Calculated properties

hybrid DFT (HSE06) run on TaPtAl (Cmcm, No. 63) finished: theoretical band gap = 0.0 eV
r2SCAN+rVV10, from the optical spectrum run on Ta3N4 (I-4m2) finished: plasma energy of the free electrons = 4.15 eV
DFT (r2SCAN) run on Na4WO5 (P2_1/c, No. 14), temperature: 300 finished: lattice thermal conductivity in its best direction at 300 K by the Boltzmann equation in r2SCAN = 2.99 W/(m K), mean lattice thermal conductivity with one isotope of each element at 300 K by the Boltzmann equation in r2SCAN = 2.65 W/(m K), share of the heat-carrying phonons' scattering that is by four-phonon collisions at 300 K by the Boltzmann equation in r2SCAN = 8.5 %, free path beyond which half of the heat is carried at 300 K by the Boltzmann equation in r2SCAN = 34.9 nm, lattice thermal conductivity along a at 300 K by the Boltzmann equation in r2SCAN = 2.30 W/(m K), lattice thermal conductivity along b at 300 K by the Boltzmann equation in r2SCAN = 2.99 W/(m K)
DFT (r2SCAN) run on CaAg6Mg2Ge4O12 (C2/m, No. 12) finished: density = 6.41 g/cm³, energy above competing phases = 26 meV/atom, cohesive energy = 4.56 eV/atom, states at Fermi level = 0.03 per eV per atom